DFT results

With r2SCAN meta-GGA, we obtain for tetragonal LaMg$_{8}$Pd$_{4}$ (I4/mmm, No. 139) (remark: metallic, and in good metals electrons carry most of the heat) a ratio of bulk to shear moduli (K/G) of 2.68, a longitudinal acoustic velocity of 4.63 km/s, a transverse acoustic velocity of 2.31 km/s, a Debye velocity of 2.59 km/s, a characteristic Debye temperature Θ of 287 K and a minimum lattice thermal conductivity of 0.71 W m-1 K-1.